Formula	System	Theory	Remark	Calculated band gap (counting any defect levels) [eV]
zinc blende Al0.83Sc0.17N with In on 4.17% of the cation sites	stress-free, one quasi-random Al38Sc8In2N48 cell	r2SCAN+rVV10	the same calculation in HSE06 missed its lab check	3.53
O-deficient, La-doped monoclinic Hf₀.₇₅Zr₀.₂₅O₂ (P21/c), 6.25% of cation sites holding La and 1.56% of O sites empty for charge neutrality	stress-free, Hf₂₃Zr₇La₂O₆₃ SQS supercell, one configuration	DFT-LDA	not checked against measurements	3.46